Calculated properties

crystal  symmetry  functional  result
Ag3AlTe4  I-42m  r2SCAN+rVV10  Ag 4d orbital occupancy per atom 9.8; centre of gravity of the occupied Ag 4d states with respect to the Fermi energy -4.14 eV; Al 3p orbital occupancy per atom 1.9; Te 5s orbital occupancy per atom 1.8; centre of gravity of the occupied Te 5s states with respect to the Fermi energy -11.16 eV; Te 5p orbital occupancy per atom 4.5
Rb6Pd3Br4Cl8  Amm2  r2SCAN+rVV10  Cl 3p orbital occupancy per atom 5.6; occupied Cl 3p band centre relative to the VBM -2.38 eV
Cs2BaCdBr6  P21/c  r2SCAN+rVV10  Cs 5p orbital occupancy per atom 6.0; occupied Cs 5p band centre relative to the VBM -6.30 eV; Ba 5p orbital occupancy per atom 6.0; occupied Ba 5p band centre relative to the VBM -10.91 eV; Cd 4d orbital occupancy per atom 10; occupied Cd 4d band centre relative to the VBM -6.70 eV
BaPa2N4  Fd-3m  r2SCAN  N 2p orbital occupancy per atom 3.9; occupied N 2p band centre relative to the VBM -1.33 eV